## interstitial Ag atom in amorphous hydrogenated silicon nitride, a-SiN:H, containing 20 at.% H, mean over the most stable site of each cell
PBEsol on r2SCAN geometries results
remark: not checked against measurements; the glass is a bond-switching model; the guest binds to a flaw of the glass in some cells
(+/−) transition level above the valence band: 2.00 eV

## beta-Ga2O3 (C2/m), sulfur incorporated on the oxygen sublattice paired with a gallium monovacancy, Ga site: 4-fold O coordination, mean distance 1.84 Å, O site: 3-fold Ga coordination, mean distance 1.91 Å, net moment 0 μB (q = -1) and 1 μB (q = -2), metastable geometry for q = -1
HISS results
remark: the same atoms are lower as another defect; one charge is never the lowest (negative U); this method missed its lab check
(−/2−) double acceptor level above the valence band: 3.30 eV
(−/2−) double acceptor level below the conduction band: 2.09 eV

## stibnite Sb2S3 (Pnma), interstitial Ag
DD-RSH-CAM results
remark: a lower state may be missing; less sure for a partly filled d or f shell; this method missed its lab check
(3+/+) transition level above the valence band: 0.35 eV
(3+/+) transition level below the conduction band: 1.47 eV
(+/−) transition level above the valence band: 1.39 eV
(+/−) transition level below the conduction band: 0.42 eV

## cubic CeO2, interstitial iron
HSE06 results
remark: a lower state may be missing; may be too deep; less sure for a partly filled d or f shell; r2SCAN misplaces the host's 4f levels; the host's gap may be too narrow; a less sure level; this method missed its lab check
(+/0) donor level above the valence band: 3.03 eV
(+/0) donor level below the conduction band: 0.60 eV

## CuAu-ordered AlGaAs2 (P-4m2), nickel incorporated on the gallium sublattice, chemically ordered alloy
HSE06 results
remark: less sure for a partly filled d or f shell; this method missed its lab check
(0/−) acceptor level above the valence band: 0.34 eV
(0/−) acceptor level below the conduction band: 1.50 eV

## baddeleyite-type HfO2, sulfur incorporated on the oxygen sublattice paired with tungsten incorporated on the hafnium sublattice, lowest formation energy configuration for each q
HSE06 results
remark: its two charges lie on unlike sites or axes; not checked against measurements
(2+/+) double donor level above the valence band: 2.72 eV
pressure coefficient of the (+2/+1) charge transition level with respect to the valence band edge: 62 meV/GPa
∂(E_CBM − ε(+2/+1))/∂P: -62 meV/GPa

## ZrHfO4 (P-1), interstitial palladium, chemically ordered alloy
G0W0@r2SCAN + r2SCAN relaxation energies results
remark: a lower state may be missing; less sure for a partly filled d or f shell; the host's gap may be too narrow; not converged with the cell's size; not checked against measurements
(0/2−) transition level above the valence band: 4.99 eV

## orthorhombic ZrPbO3, cobalt incorporated on the zirconium sublattice
r2SCAN with HSE06 band edges results
remark: less sure for a partly filled d or f shell; a charge may not be stable; the host's gap is unsure; this method missed its lab check
(+/0) donor level above the valence band: 0.62 eV
(+/0) donor level below the conduction band: 3.24 eV
(0/−) acceptor level above the valence band: 0.78 eV
(0/−) acceptor level below the conduction band: 3.08 eV

## 3C-SiC (F-43m), Sc on Si's site, in its lowest form at each charge
r²SCAN results
remark: the spin is unsure; one charge would lose its carrier to a band; not checked against measurements
(+/0) donor level above the valence band: -0.17 eV
pressure coefficient of the (+1/0) charge transition level with respect to the valence band edge: 0 meV/GPa
∂(E_CBM − ε(+1/0))/∂P: -3 meV/GPa

## Al7BN8 (Cm), W on B's site, an ordered alloy
DD-RSH-CAM results
remark: spin-orbit coupling matters here, and is left out; less sure for a partly filled d or f shell
(3+/2+) triple donor level above the valence band: 1.87 eV
(3+/2+) triple donor level below the conduction band: 4.03 eV
(2+/+) double donor level above the valence band: 2.36 eV
(2+/+) double donor level below the conduction band: 3.53 eV
(+/0) donor level above the valence band: 4.17 eV
(+/0) donor level below the conduction band: 1.73 eV

## AlGa3P4 (P-43m), interstitial zinc, chemically ordered alloy
DD-RSH-CAM results
remark: a lower state may be missing; the guest may have taken a host atom's site; this method missed its lab check
(2+/0) transition level above the valence band: 1.45 eV
(2+/0) transition level below the conduction band: 0.92 eV

## 2H-MoSe2, potassium incorporated on the molybdenum sublattice
DD-RSH-CAM results
remark: not converged with the cell's size; a charge may not be stable
(+/0) donor level above the valence band: 0.07 eV
(+/0) donor level below the conduction band: 1.31 eV

## β-Si3N4, barium incorporated on the silicon sublattice
DD-RSH-CAM results
(+/0) donor level above the valence band: 1.25 eV
(+/0) donor level below the conduction band: 5.63 eV
(0/−) acceptor level above the valence band: 1.84 eV
(0/−) acceptor level below the conduction band: 5.03 eV

## zinc-blende CdTe (F-43m), arsenic incorporated on the tellurium sublattice
DD-RSH-CAM results
remark: spin-orbit coupling matters here, and is left out; not converged with the cell's size; a lower state may be missing; this method missed its lab check
(0/−) acceptor level above the valence band: 0.42 eV
(0/−) acceptor level below the conduction band: 1.54 eV
experiment: CdTe (F-43m): defect level above the valence band = 92 meV (for As, shallow acceptor, Te site); CdTe (zinc blende, F-43m): defect level above the valence band = 0.1 eV (for As, acceptor, As on Te site, charge state -)

## wurtzite BeO (P63mc), interstitial titanium
HSE06 results
remark: a lower state may be missing; less sure for a partly filled d or f shell; the host's gap may be too narrow; the guest may have taken a host atom's site; this method missed its lab check
(4+/3+) transition level above the valence band: 2.12 eV
(4+/3+) transition level below the conduction band: 7.44 eV
(3+/2+) triple donor level above the valence band: 3.62 eV
(3+/2+) triple donor level below the conduction band: 5.95 eV
(0/3−) transition level above the valence band: 7.99 eV
(0/3−) transition level below the conduction band: 1.57 eV

## cubic GaAs, sulfur incorporated on the arsenic sublattice paired with an arsenic monovacancy, total spin moment of 0 μB in the 0 charge state and 1 μB in the -1 charge state
HSE06 results
remark: the same atoms are lower as another defect; it has rearranged away from the named sites
(0/−) acceptor level above the valence band: 0.87 eV
(0/−) acceptor level below the conduction band: 0.47 eV

## cubic BAs (F-43m), Ir on B's site
r2SCAN with HSE06 band edges results
remark: spin-orbit coupling matters here, and is left out; less sure for a partly filled d or f shell
(+/0) donor level above the valence band: 0.81 eV
(+/0) donor level below the conduction band: 1.02 eV
(0/−) acceptor level above the valence band: 1.54 eV
(0/−) acceptor level below the conduction band: 0.29 eV

## corundum (Al2O3), nitrogen incorporated on the oxygen sublattice paired with an oxygen monovacancy, N↑ − N↓ equivalent to 1 μB at q = +2 and 0 μB at q = +1, higher-lying local minimum at q = +2
HISS results
remark: this method missed its lab check
(2+/+) double donor level above the valence band: 2.35 eV
(2+/+) double donor level below the conduction band: 7.09 eV

## Pt adatom defect in free-standing monolayer GaS
HSE06 results
remark: such values missed their lab check
(0/−) acceptor level above the valence band: 2.72 eV
(0/−) acceptor level below the conduction band: 0.52 eV
vacuum-referenced (0/-1) charge transition level: -4.05 eV

## self-trapped holes (a peroxide at charge +2) in amorphous InGaZnO4 (cooled at 270 K/ps), arithmetic mean over sites at the VB maximum
HSE06 results
remark: a learned potential made the glass; not checked against measurements, and a related check on crystals missed
(2+/0) transition level above the valence band: 0.82 eV

## one Ge interstitial in organosilicate glass (SiCOH) with one CH3 per Si, mean over the most stable site of each cell
r2SCAN+rVV10 on r2SCAN geometries results
remark: not checked against measurements; the glass is a bond-switching model
(2+/0) transition level above the valence band: 1.53 eV

## InAl3P4 (P-43m), interstitial N, an ordered alloy
DD-RSH-CAM results
remark: a lower state may be missing; this method missed its lab check
(+/0) donor level above the valence band: 0.88 eV
(+/0) donor level below the conduction band: 1.67 eV
(0/−) acceptor level above the valence band: 1.45 eV
(0/−) acceptor level below the conduction band: 1.10 eV

## diamond cubic Si (Fd-3m), Pt on Si's site next to interstitial C, net spin 1 μB at charge +1 and 0 μB at charge 0, in a metastable form at charge 0
DD-r2SCAN results
remark: the same atoms are lower as another defect
(+/0) donor level above the valence band: 0.41 eV
(+/0) donor level below the conduction band: 0.74 eV

## rhombohedral TiBaO3 (R3m), platinum incorporated on the barium sublattice
r2SCAN with HSE06 band edges results
remark: spin-orbit coupling matters here, and is left out; less sure for a partly filled d or f shell; an unsure finite-size correction; the carriers may be the host's own; a charge may not be stable; the host's gap is unsure
(6+/5+) transition level above the valence band: 0.39 eV
(6+/5+) transition level below the conduction band: 3.57 eV

## tetragonal SrTiO3 (I4/mcm), Rh on Ti's site, net spin 2 μB at charge +1 and 1 μB at charge 0
r²SCAN results
remark: depends on the cell's size; may include a distortion of the host itself; this method missed its lab check
(+/0) donor level above the valence band: 0.59 eV
(+/0) donor level below the conduction band: 1.72 eV

## diamond-cubic Ge, substitutional indium impurity paired with a substitutional nitrogen impurity, total spin moment of 0 μB in the 0 charge state and 1 μB in the -1 charge state
HSE06 results
remark: depends on the cell's size
(0/−) acceptor level above the valence band: 0.67 eV
(0/−) acceptor level below the conduction band: 0.12 eV

## interstitial Ru in amorphous As2Se3, mean over the most stable site of each cell
r2SCAN+rVV10 on r2SCAN geometries results
remark: not checked against measurements; a learned potential made the glass; the guest binds to a flaw of the glass in some cells
(2+/+) double donor level above the valence band: 0.16 eV
(+/0) donor level above the valence band: 0.31 eV
(0/−) acceptor level above the valence band: 0.84 eV

## rock-salt PbSe, interstitial chromium
HSE06 results
remark: a lower state may be missing; spin-orbit coupling matters here, and is left out; less sure for a partly filled d or f shell; a charge may not be stable; this method missed its lab check
(2+/+) double donor level above the valence band: 0.21 eV
(2+/+) double donor level below the conduction band: 0.51 eV

## Cr_Mo–H_ad complex in free-standing monolayer 2H-MoTe2
rev-vdW-DF2 results
remark: the same atoms are lower as another defect; such values missed their lab check
(−/2−) double acceptor level above the valence band: 1.65 eV
(−/2−) double acceptor level below the conduction band: -0.54 eV
vacuum-referenced (-1/-2) charge transition level: -3.43 eV

## cubic diamond (C), substitutional nitrogen impurity, total spin moment of 1 μB in the 0 charge state and 0 μB in the -1 charge state
r²SCAN results
remark: this method missed its lab check
(0/−) acceptor level above the valence band: 4.04 eV
(0/−) acceptor level below the conduction band: 0.31 eV

## Al4Sb3As (P-43m), interstitial ruthenium, chemically ordered alloy
r2SCAN+rVV10 with HSE06 band edges results
remark: a lower state may be missing; spin-orbit coupling matters here, and is left out; less sure for a partly filled d or f shell; a charge may not be stable
(0/−) acceptor level above the valence band: 1.40 eV
(0/−) acceptor level below the conduction band: 0.03 eV

## quartz (SiO2) (P3221), carbon incorporated on the oxygen sublattice paired with gallium incorporated on the silicon sublattice, lowest formation energy configuration for each q
r²SCAN results
remark: the pair may not be bound; not checked against measurements
(−/2−) double acceptor level above the valence band: 5.05 eV